Computed values

Calculations on gaseous Mg(OMe)⁻ (singlet, anion of: methoxomagnesium) with ωB97X-D3(BJ) yield a zero point energy (ZPE) of 1.077 eV, a minimum harmonic frequency ω_min of 46 cm^-1 and a largest harmonic wavenumber of 2911 cm^-1.
Calculations on gaseous GaH2⁺ (singlet, cation of: gallium dihydride) with ωB97X-D3(BJ) yield a zero point energy (ZPE) of 0.356 eV.
Calculations on gaseous AsH⁻ (doublet, anion of: arsenic monohydride) with ωB97X-D3(BJ) yield a zero point energy (ZPE) of 0.130 eV and a vibrational constant ω_e of 2098 cm^-1.
Calculations on gaseous Ru(chd)(CO) (name: carbonyl(1,3-cyclohexadiene)ruthenium) with ωB97X-D3(BJ) yield a zero point energy (ZPE) of 3.659 eV.
With ωB97X-D3(BJ), we obtain for gaseous Ga(NMe2)3⁻ (doublet, anion of: tris(dimethylamido)gallium) a zero point energy (ZPE) of 6.614 eV.
With ωB97X-D3(BJ), we obtain for gaseous PtO2⁺ (doublet, cation of: platinum dioxide) a zero point energy (ZPE) of 0.106 eV.
With ωB97X-D3(BJ), we obtain for gaseous TeH(vinyl)⁺ (doublet, cation of: hydrido(vinyl)tellurium) a zero point energy (ZPE) of 1.334 eV, a minimum harmonic frequency ω_min of 250 cm^-1 and a largest harmonic wavenumber of 3260 cm^-1.
Calculations on gaseous NbCl⁺ (quartet, cation of: niobium monochloride) with ωB97X-D3(BJ) yield a zero point energy (ZPE) of 0.029 eV and a vibrational constant ω_e of 467 cm^-1.
Calculations on gaseous V(OiPr) (name: isopropoxovanadium) with ωB97X-D3(BJ) yield a zero point energy (ZPE) of 2.666 eV.
Calculations on gaseous SnFBr⁻ (doublet, anion of: bromofluorotin) with ωB97X-D3(BJ) yield a zero point energy (ZPE) of 0.050 eV.
With ωB97X-D3(BJ), we obtain for gaseous ZrCp(NMe2)3⁻ (doublet, anion of: (cyclopentadienyl)tris(dimethylamido)zirconium) (remark: the ion is at best metastable) a zero point energy (ZPE) of 8.835 eV.
With ωB97X-D3(BJ), we obtain for gaseous ZrCl2Br2 (name: dibromodichlorozirconium) a zero point energy (ZPE) of 0.119 eV, a minimum harmonic frequency ω_min of 68 cm^-1 and a largest harmonic wavenumber of 441 cm^-1.